According to DFT-r2SCAN, a (001)-oriented surface of IrPd2NiGe2 in P-4m2, no. 115 (12.7 Å film) (remark: doubtful: it includes the strain energy of another functional's geometry) has a surface energy of 1.35 J/m2. According to RPBE, a (100)-oriented surface of ZnSnO3 in C2/m, no. 12 (6.3 Å film) (remark: doubtful: it includes the strain energy of another functional's geometry) has a surface energy of 0.41 J/m2. According to DFT (LDA), a (110)-oriented surface of galena (PbS) in Fm-3m, no. 225 (10.4 Å film) (remark: doubtful: it includes the strain energy of another functional's geometry) has a surface energy of 0.65 J/m2. According to PET-MAD-S 1.6 (machine-learned potential), the (11-20) surface of HgZnS2 in P3m1 (3.9 Å film) has a surface energy of 0.25 J/m2. According to Buckingham (force field), a (010)-oriented surface of brookite (TiO2) (9.2 Å film) has a surface energy of 2.17 J/m2. Experiment gives TiO2 (brookite, Pbca) a mean surface energy of 1 J/m² (calorimetry). According to DFT-r2SCAN, a (110)-oriented surface of HfSnO4 in I41md, no. 109 (9.6 Å film) has a surface energy of 1.52 J/m2. According to DFT (LDA), a (10-10)-oriented surface of wurtzite MgTe (8.0 Å film) (remark: doubtful: it includes the strain energy of another functional's geometry) has a surface energy of 0.41 J/m2. At the DFT-r2SCAN level, the (001) surface of bcc Fe in Im-3m (4.2 Å film) (remark: doubtful: it includes the strain energy of another functional's geometry) shows a surface energy of 2.49 J/m2. In the lab, Fe (bcc, Im-3m) shows a mean surface energy of 2.1 J/m². According to DFT-PBE, a (100)-oriented surface of beta-Ga2O3 (6.0 Å film) (remark: doubtful: it includes the strain energy of another functional's geometry) has a surface energy of 0.36 J/m2. At the RPBE level, a (11-20)-oriented surface of ordered Cs0.5Rb0.5H in R-3m, no. 166 (6.4 Å film) (remark: doubtful: it includes the strain energy of another functional's geometry) shows a surface energy of 0.17 J/m2. At the WC level, the (100) surface of ZrCuSiAs in P4/nmm (7.3 Å film) (remark: doubtful: it includes the strain energy of another functional's geometry) shows a surface energy of 1.76 J/m2. According to PET-OMat-S (machine-learned potential), a (110)-oriented surface of Mg2AgZn in Fm-3m, no. 225 (11.7 Å film) has a surface energy of 0.70 J/m2. At the DFT-PBEsol level, a (111)-oriented surface of fluorite-type PtIn2 (14.9 Å film) shows a surface energy of 0.95 J/m2. At the DFT-PBEsol level, a (100)-oriented surface of ordered Ga0.4Al0.6Sb in C2, no. 5 (9.7 Å film) shows a surface energy of 0.81 J/m2. At the DFT-PBEsol level, a (110)-oriented surface of Sc2GaAlN4 in P4/mmm, no. 123 (10.8 Å film) shows a surface energy of 1.08 J/m2. At the DFT-PBE level, a (111)-oriented surface of Mg3Sc in Pm-3m, no. 221 (10.3 Å film) shows a surface energy of 0.95 J/m2. At the revPBE level, a (001)-oriented surface of fcc Ti (6.1 Å film) shows a surface energy of 1.54 J/m2. When Ti (P63/mmc) is measured, the mean surface energy is 1.7 J/m². According to DFT (LDA), the (001) surface of Mg2ZnO3 in Immm (9.1 Å film) (remark: doubtful: it includes the strain energy of another functional's geometry) has a surface energy of 2.33 J/m2. According to DFT-r2SCAN, the (010) surface of orthorhombic InS in Pnnm (21.4 Å film) has a surface energy of 0.97 J/m2. At the DFT (LDA) level, the (100) surface of RuCuAl4 in I422 (11.9 Å film) (remark: doubtful: it includes the strain energy of another functional's geometry) shows a surface energy of 1.99 J/m2. According to PET-OMat-S (machine-learned potential), the (0001) surface of Mn3Sn in P63/mmc (6.5 Å film) has a surface energy of 1.32 J/m2. According to DFT-r2SCAN, a (0001)-oriented surface of phenacite-type Ge3N4 (7.7 Å film) (remark: doubtful: it includes the strain energy of another functional's geometry) has a surface energy of 2.28 J/m2. At the DFT-PBEsol level, a (11-20)-oriented surface of InGaBAs3 in P3m1, no. 156 (5.8 Å film) shows a surface energy of 0.34 J/m2. According to WC, a (11-20)-oriented surface of NbVN2 in P3m1, no. 156 (7.8 Å film) (remark: doubtful: it includes the strain energy of another functional's geometry) has a surface energy of 1.72 J/m2. At the PET-OMAD-S (machine-learned potential) level, a (100)-oriented surface of Au3In in Pmmn, no. 59 (7.1 Å film) shows a surface energy of 0.80 J/m2. According to DFT-PBE, the (111) surface of fluorite-type PtAl2 in Fm-3m (10.2 Å film) (remark: doubtful: it includes the strain energy of another functional's geometry) has a surface energy of 1.19 J/m2. According to PET-OMAD-S (machine-learned potential), a (010)-oriented surface of ordered Ga0.5Al0.5P in Pmc21, no. 26 (20.0 Å film) has a surface energy of 0.91 J/m2. At the DFT (LDA) level, a (11-20)-oriented surface of ordered AlAs0.5Sb0.5 in R3m, no. 160 (18.7 Å film) shows a surface energy of 0.72 J/m2. At the DFT-PBE level, a (11-20)-oriented surface of GaAlO3 in R-3, no. 148 (4.9 Å film) shows a surface energy of 1.48 J/m2. According to PET-OMat-S (machine-learned potential), the (11-20) surface of MgCdTe2 in P3m1 (6.9 Å film) has a surface energy of 0.24 J/m2. According to revPBE+D3(BJ), the (100) surface of Cu3In2AlO6 in C2/m (21.1 Å film) (remark: doubtful: it includes the strain energy of another functional's geometry) has a surface energy of 2.04 J/m2. According to revPBE, a (110)-oriented surface of NiCuZn2 in P4/mmm, no. 123 (7.7 Å film) (remark: doubtful: it includes the strain energy of another functional's geometry) has a surface energy of 1.19 J/m2.